Calculated properties

r²SCAN run on monoclinic (P21/c) Hf0.5Zr0.5O2 with Sc on 9.38% of the cation sites and V on 9.38% of the cation sites, stress-free, one quasi-random Hf13Zr13Sc3V3O64 cell finished: mean static dielectric constant at fixed strain = 22.2, minimum principal static dielectric constant (clamped, constant strain) = 16.9, median principal value of the static relative permittivity tensor, constant strain = 23.5, highest principal static relative permittivity at constant strain = 26.4
harmonic transition-state theory on optB88-vdW//rev-vdW-DF2 run on the reaction Co(Me-amd)2* → Co(Me-amd)* + Me-amd* on Si-terminated CoSi2(111) precovered with 8.1 H per nm², 1.49 nm² cell, Me-amd: N,N'-dimethylacetamidinate (remark: the same calculation in rev-vdW-DF2 missed its lab check on clean surfaces' barriers; it may split as it lands; the layer has a lower arrangement that the search missed; the saddle has no imaginary mode on a rigid slab; may be too fast, as any rise to the separated fragments isn't counted) finished: log10 of the forward rate constant in s⁻¹ at 200 °C = 5.8, log10 of the forward rate constant in s⁻¹ at 300 °C = 6.9, log10 of the forward rate constant in s⁻¹ at 400 °C = 7.6
r²SCAN ΔSCF on r²SCAN+rVV10 geometries run on clean Al(111), surface Al atom (bonded to 6 Al, and to Cl and Ta of the adsorbate; 0.4 Å above the adsorbate-free surface's top heavy atom) beside intact adsorbed TaCl5, coverage 0.91 per nm² (remark: its lab check passed, but had no case like this) finished: BE(Al 2p3/2) relative to the Fermi edge with single-line experimental calibration = 73.17 eV, EB(Al 2p3/2) − EB(substrate Al 2p3/2) = 0.52 eV, initial-state component of the Al 2p3/2 binding energy shift with respect to the substrate line = 0.49 eV, Al 2p3/2 final-state shift vs. the substrate line = 0.03 eV
r²SCAN+rVV10 on rev-vdW-DF2 geometries run on clean Au(111), ordered monolayer of the carboxylic acid C8H8O2 (R-COOH → RCOO* + ½ H2, R = benzyl), 4.58 molecules per nm², 2 per cell (remark: this kind of calculation missed its lab check; such changes were mostly too negative; without the herringbone reconstruction) finished: overlayer-induced change in work function ΔW = -0.48 eV
r²SCAN+rVV10 run on TiN(001)/P4mm-PbZr0.5Ti0.5O3(001)/TiN(001) capacitor under short-circuit boundary conditions, 17 cation planes thick, ending in (Zr,Ti)O2, ordered alloy, rock-salt TiN strained to fit the film, abrupt single-domain model (remark: the same calculation in HSE06 missed its lab check; the electrode is strained by up to 5.5%; carriers spilled into the film in r2SCAN+rVV10, so barriers and fields reflect a pinned band edge, not the interface) finished: electron SBH at the interface on the tail side of the polarization vector = 0.24 eV, n-type Schottky barrier with polarisation pointing towards the interface = -0.33 eV, φBp at the interface where P points from the electrode into the film = 2.56 eV, Schottky barrier for holes ΦBp (P toward the contact) = 3.13 eV
HSE06 on r²SCAN geometries run on amorphous Ga-Zn oxide (Ga:Zn = 5:1), O atom (bonded to 3 Ga at 1.82 to 1.96 Å), defect-free, quenched sample 4 (remark: such values missed their lab check; a learned potential made the glass) finished: ¹⁷O C_Q = 6.23 MHz
HSE06 run on bixbyite In2O3 (Ia-3), N on O's site next to a vacancy of In, charge 0, spin 1, on the In site with 6 O at a mean 2.19 Å, about C1 symmetry, nucleus: In with 5 O at 2.13 to 2.17 Å and 1 N at 2.50 Å, 2.5 Å from the atom with the most spin (remark: the isotropic part lacks core polarization) finished: principal ¹¹⁵In hyperfine coupling constant of smallest magnitude = 61.5 MHz, ¹¹⁵In A-tensor principal component (middle in magnitude) = 62.9 MHz, largest-magnitude principal value of the ¹¹⁵In hyperfine tensor = 91.3 MHz
HSE06 on r²SCAN geometries run on Ta-doped Zn2SnO4 (P4122), 12.5% Ta_Sn, 1.5×10²¹ cm⁻³, periodic array of neutral dopants, at the undoped r2SCAN lattice, no spin-orbit coupling (remark: not checked against measurements) finished: number of conduction electrons per impurity atom = 1, calculated energy gap of the pure host crystal = 3.226 eV
HSE06 on r²SCAN geometries run on an extra Sb atom in amorphous Si3N4, charge -1, Fermi level at mid-gap, mean over cells' lowest sites (remark: not checked against measurements; a learned potential made the glass; the guest binds to a flaw of the glass in some cells) finished: solution energy with a gas-phase Sb atom as reference = 0.89 eV
PBEsol ΔSCF on r²SCAN+rVV10 geometries run on OH-terminated m-HfO2(-111) (terminal OH: 2.3 nm⁻², bridging OH: 2.3 nm⁻²), C atom (in a molecule with no bond to the surface; bonded to 3 C and Ru; one of 2 alike) of intact adsorbed Ru(EtCp)2, coverage 0.76 per nm² (remark: not checked against measurements) finished: core-level C 1s binding-energy shift (relative to C bonded to 3 C and Ru in gaseous Ru(EtCp)2) = -0.27 eV
rev-vdW-DF2//r²SCAN+rVV10 run on slab of GaP(001)-2×2 with an adlayer of H atoms, reaction Si2H6(g) + H* → SiH3* + SiH4(g) (exchange with a surface group; the molecule's Si atom bonds to the surface group's H atom, and the rest of the molecule stays on the surface) at a surface P atom, one H on each dimer, 1.18 nm² cell (remark: not checked against measurements) finished: initial-state adsorption energy ΔE_ads (negative if energetically favourable) = -0.46 eV, reaction energy with reactants and products at infinite separation = 0.19 eV, reaction energy ΔE from non-interacting reactants to adsorbed products, desorption not included = -0.02 eV, desorption energy E_des of the gaseous product = 0.20 eV
RPBE//rev-vdW-DF2 run on reaction AlH(N(CH3)3)* → AlH* + N(CH3)3* on Al/Cu-terminated θ-CuAl2(101) (remark: this method puts whole depositions too far uphill) finished: ΔE of reaction with adsorbates at infinite separation = 0.27 eV
a mean-field microkinetic model on RPBE//rev-vdW-DF2 (worse than guessing on published processes) run on thermal Ir ALD on Ir(100) with (EtCp)Ir(COD) as the precursor and H2 as the co-reactant, doses: 10 Pa for 2 s then 100 Pa for 10 s, with 5 s purges, cod: 1,5-cyclooctadiene (remark: this model missed its lab check; the model has no sink for the precursor's carbon, so any that stays limits growth; no growth of Ir; that may be false, as this functional puts deposition too far uphill) finished: net Ir GPC at 100 °C = 0.00 atoms/nm², net Ir GPC at 200 °C = 0.00 atoms/nm², net Ir GPC at 300 °C = 0.00 atoms/nm², net Ir GPC at 400 °C = 0.00 atoms/nm²
r²SCAN run on Mo (molybdenum) (Im-3m), substitutional Mg impurity, 108-site supercell finished: q_Bader(Mg) = 1.51 e, closest Mg-Mo contact = 2.78 Å, offset Δr(Mg) from the lattice site = 0.00 Å, coordination number of Mg = 14, relaxation volume ΔV_rel = 0.9 Å^3, one-third of the trace of the elastic dipole tensor = 1.6 eV
r²SCAN on r²SCAN+rVV10 geometries run on (0001) surface of AlN with three fluorine atoms for every four outermost aluminum atoms, surface F atom (bonded to Al; 0.1 Å below the adsorbate-free surface's top heavy atom; F-Al 1.66 Å; one of 3 alike) beside intact adsorbed SiH4, coverage 1.00 per nm² (remark: the slab has an unscreened polarization field; a bond of the surface opens) finished: ground-state q_Bader(F) = -0.85 e, atoms-in-molecules (AIM) charge on F with the core vacancy present and its charge counted = -0.01 e, difference between the highest and lowest initial-state F 1s shifts of like atoms = 0.34 eV
DD-PBE0 on HSE06 geometries run on wurtzite gallium nitride (P63mc), defect pair of Ca on the Ga site and Mn on the Ga site, charge -1, spin 2, about Cs symmetry, nucleus: Ga with 4 N at 1.94 to 1.95 Å, 3.12 Å from the atom with the most spin, mean of 2 alike (remark: the sign means little, as η is near 1) finished: CQ(⁶⁹Ga) = 2.12 MHz